WMo3S5Se3 in No. 6, substitutional As on the S site (As(S)) (site 3 of 5), site fraction 1/10 | optB88-vdW | calculated widest gap in the density of states around EF: 0.723 eV | calculated electronic gap between occupied and empty levels: 0.000 eV
scotlandite (PbSO3), substitutional Tl on the Pb site (Tl(Pb)), site fraction 1/6 | DFT-PBEsol | calculated widest gap in the density of states around EF: 3.123 eV | calculated electronic gap between occupied and empty levels: 0.000 eV
defect chalcopyrite CdAl2Te4 in No. 82 | HSE06@PBE | calculated widest gap in the density of states around EF: 2.355 eV | calculated electronic gap between occupied and empty levels: 2.355 eV
Si3Ge3N8 in No. 6 | r2SCAN+D3(BJ) | calculated widest gap in the density of states around EF: 3.873 eV | calculated electronic gap between occupied and empty levels: 3.873 eV
HfZrO4 in No. 115, neutral vacant Zr site (Va(Zr)), calculated in a cell of 24 atoms | DFT-PBE | calculated widest gap in the density of states around EF: 3.066 eV | calculated electronic gap between occupied and empty levels: 0.277 eV
Zn2SSe in No. 156, substitutional Al on the Zn site (Al(Zn)) (next to 1 S and 3 Se), site fraction 1/18 | DFT-HSE06 (remark: doubtful: the k-mesh, or the interpolation on it, may be too coarse) | calculated widest gap in the density of states around EF: 2.447 eV
defect chalcopyrite HgGa2Se4, neutral vacant Ga site (Va(Ga)) (site 2 of 2), calculated in a cell of 35 atoms | DFT-PBEsol | calculated widest gap in the density of states around EF: 0.685 eV | calculated electronic gap between occupied and empty levels: 0.000 eV; vs observed: undoped HgGa2Se4 (I-4): band gap 1.95 eV (single crystal, photoelectric measurements)
wurtzite MgTe in No. 186, substitutional Sb on the Te site (Sb(Te)), site fraction 1/18 | DFT-HSE06 | calculated widest gap in the density of states around EF: 2.165 eV | calculated electronic gap between occupied and empty levels: 0.610 eV | total spin magnetic moment of the cell: 1 μ_B | maximum site-projected spin moment: 0.292 μ_B; vs observed: undoped MgTe (β, wurtzite, P63mc): band gap 3.49 eV (direct)